In-Ga-Zn oxide (amorphous, 1:1:2 metal atomic ratio), Ga atom (bonded to 5 O; to 4 O without the defect; 3.44 Å from the defect) at an O vacancy (charge +2; the missing O was bonded to 4 Zn; nearest metals Zn at 1.9 Å, Zn at 2.2 Å, Zn at 2.4 Å, Zn at 2.7 Å and Zn at 2.9 Å) by r2SCAN (remark: such values missed their lab check; a learned potential made the glass) => nuclear quadrupole coupling constant C_Q of ⁷¹Ga -15.8 MHz, EFG asymmetry parameter η 0.76
Ga2O3 with an amorphous structure, Ga atom (bonded to 4 O; to 5 O without the defect; 2.36 Å from the defect) at an O vacancy (charge +2; the missing O was bonded to 3 Ga; nearest metals Ga at 2.4 Å, Ga at 2.7 Å, Ga at 2.8 Å, Ga at 3.0 Å and Ga at 3.0 Å) by HSE06 on r²SCAN geometries (remark: such values missed their lab check; a learned potential made the glass) => nuclear quadrupole coupling constant C_Q of ⁷¹Ga -13.4 MHz
non-crystalline Ga-Zn oxide of metal composition Ga:Zn = 1:1, Ga atom (neighbours O at 1.81, 1.82 and 1.88 Å; H at 1.60 Å; nearest metal Ga at 3.14 Å; 1.6 Å from the defect) at interstitial H (charge -1; as H on metal; nearest metals Ga at 1.6 Å, Zn at 1.7 Å, Zn at 2.7 Å, Ga at 2.7 Å and Ga at 3.2 Å) by r2SCAN (remark: such values missed their lab check; a learned potential made the glass; usually not the lowest form at this charge; includes a lasting rearrangement of the glass; the sign means little, as η is near 1) => nuclear quadrupole coupling constant C_Q of ⁷¹Ga 13.2 MHz, EFG asymmetry parameter η 0.93
In-Ga-Zn oxide (amorphous, 1:4:1 metal atomic ratio), Ga atom (bonded to 4 O; 2.21 Å from the defect) at an O vacancy (charge 0; the missing O was bonded to 3 Ga; nearest metals Ga at 2.2 Å, Ga at 2.3 Å, Ga at 2.3 Å, Zn at 2.8 Å and Ga at 3.1 Å) by HSE06 on r²SCAN geometries (remark: such values missed their lab check; a learned potential made the glass; includes a lasting rearrangement of the glass) => nuclear quadrupole coupling constant C_Q of ⁷¹Ga 25.7 MHz
InGaZnO4 with an amorphous structure, Ga atom (bonded to 4 O; 2.81 Å from the defect) at an O vacancy with one H 4.2 Å away (charge -1; as H on metal; the missing O was bonded to 2 In, 1 Ga and 1 Zn; the metals nearest to the vacant site are In at 1.6 Å, In at 2.0 Å, Zn at 2.2 Å, Ga at 3.3 Å and Ga at 3.4 Å) by HSE06 on r²SCAN geometries (remark: such values missed their lab check; a learned potential made the glass; metals trap two of the electrons, and in HSE06 such forms are almost never as stable as charge +1) => nuclear quadrupole coupling constant C_Q of ⁷¹Ga 25.0 MHz
non-crystalline Ga-Zn oxide of metal composition Ga:Zn = 2:1, Ga atom (bonded to 4 O; 3.68 Å from the defect) at interstitial H (charge +1; as a hydroxyl; nearest metals Ga at 2.3 Å, Ga at 2.6 Å, Ga at 2.7 Å, Ga at 3.1 Å and Ga at 3.3 Å) by LAK on r²SCAN geometries (remark: such values missed their lab check; a learned potential made the glass; includes a lasting rearrangement of the glass) => nuclear quadrupole coupling constant C_Q of ⁷¹Ga -11.7 MHz
non-crystalline Ga-Zn oxide of metal composition Ga:Zn = 5:1, Ga atom (bonded to 5 O; 2.95 Å from the defect) at an O vacancy with one H 2.9 Å away (charge -1; as H on metal; the missing O was bonded to 3 Ga; the metals nearest to the vacant site are Ga at 1.5 Å, Ga at 1.6 Å, Ga at 2.1 Å, Ga at 3.1 Å and Ga at 3.5 Å) by HSE06 on r²SCAN geometries (remark: such values missed their lab check; a learned potential made the glass; metals trap two of the electrons; the sign means little, as η is near 1) => nuclear quadrupole coupling constant C_Q of ⁷¹Ga -7.5 MHz
In-Ga-Zn oxide (amorphous, 1:2:1 metal atomic ratio), Ga atom (bonded to 4 O; 3.49 Å from the defect) at an O vacancy holding two H (charge +2; as one H on metal and a hydroxyl; the missing O was bonded to 2 In, 1 Ga and 1 Zn; nearest metals Zn at 2.0 Å, In at 2.2 Å, In at 2.3 Å, Ga at 2.5 Å and In at 3.4 Å) by HSE06 on r²SCAN geometries (remark: such values missed their lab check; a learned potential made the glass) => nuclear quadrupole coupling constant C_Q of ⁷¹Ga 6.1 MHz
In-Ga-Zn oxide (amorphous, 1:3:2 metal atomic ratio), Ga atom (bonded to 4 O; 2.98 Å from the defect) at interstitial H (charge +1; as a hydroxyl; nearest metals Zn at 2.3 Å, Ga at 2.3 Å, Zn at 2.8 Å, Ga at 2.9 Å and Ga at 3.0 Å) by r2SCAN (remark: such values missed their lab check; a learned potential made the glass; includes a lasting rearrangement of the glass) => nuclear quadrupole coupling constant C_Q of ⁷¹Ga 13.8 MHz, EFG asymmetry parameter η 0.60
amorphous In-Ga-Zn oxide (In:Ga:Zn = 2:3:1), Ga atom (bonded to 4 O; 3.68 Å from the defect) at an O vacancy with one H 3.0 Å away (charge -1; as H on metal; the missing O was bonded to 2 Ga and 1 Zn; the metals nearest to the vacant site are Zn at 1.8 Å, In at 2.0 Å, In at 2.5 Å, Ga at 3.3 Å and Ga at 3.5 Å) by HSE06 on r²SCAN geometries (remark: such values missed their lab check; a learned potential made the glass; metals trap two of the electrons, and in HSE06 such forms are almost never as stable as charge +1; includes a lasting rearrangement of the glass) => nuclear quadrupole coupling constant C_Q of ⁷¹Ga -17.2 MHz
amorphous In-Ga oxide (In:Ga = 1:5), Ga atom (bonded to 4 O at 1.81 to 1.85 Å), defect-free, quenched sample 8 by r2SCAN (remark: such values missed their lab check; a learned potential made the glass; the sign means little, as η is near 1) => nuclear quadrupole coupling constant C_Q of ⁷¹Ga 6.1 MHz, EFG asymmetry parameter η 0.90
In-Ga-Zn oxide (amorphous, 1:1:4 metal atomic ratio), Ga atom (bonded to 4 O at 1.79 to 1.86 Å), defect-free, melt-quenched sample 5 by r2SCAN (remark: such values missed their lab check; a learned potential made the glass) => nuclear quadrupole coupling constant C_Q of ⁷¹Ga -14.6 MHz, EFG asymmetry parameter η 0.16
amorphous In-Ga oxide (In:Ga = 1:2), Ga atom (bonded to 4 O at 1.83 to 1.89 Å), defect-free, quenched sample 5 by r2SCAN (remark: such values missed their lab check; a learned potential made the glass; the sign means little, as η is near 1) => nuclear quadrupole coupling constant C_Q of ⁷¹Ga 18.0 MHz, EFG asymmetry parameter η 0.99
In-Ga-Zn oxide (amorphous, 1:3:6 metal atomic ratio), Ga atom (bonded to 4 O; 3.12 Å from the defect) at interstitial H (charge -1; as H on metal; nearest metals Zn at 1.6 Å, In at 2.2 Å, Zn at 2.6 Å, Ga at 2.7 Å and Ga at 3.1 Å) by HSE06 on r²SCAN geometries (remark: such values missed their lab check; a learned potential made the glass; usually not the lowest form at this charge; includes a lasting rearrangement of the glass) => nuclear quadrupole coupling constant C_Q of ⁷¹Ga -13.0 MHz
non-crystalline In-Ga oxide of metal composition In:Ga = 1:1, Ga atom (bonded to 6 O; 2.93 Å from the defect) at interstitial H (charge -1; as H on metal; nearest metals Ga at 1.7 Å, In at 1.9 Å, Ga at 2.9 Å, Ga at 3.0 Å and In at 3.5 Å) by LAK on r²SCAN geometries (remark: such values missed their lab check; a learned potential made the glass; usually not the lowest form at this charge) => nuclear quadrupole coupling constant C_Q of ⁷¹Ga 15.1 MHz